DFT results

Ir3Co3Sc2B4 [Cmmm, No. 65]; AM05 (remark: doubtful: the cell and its end members may not have kept one structure); enthalpy of mixing ΔH_mix from the P6/mmm end members ScIr3B2 and ScCo3B2 5.829 meV atom⁻¹